First-principles data

According to r2SCAN, TiSiGe [No. 43] has a mean distance from Ge to its 10 nearest neighbours of 2.727 Å.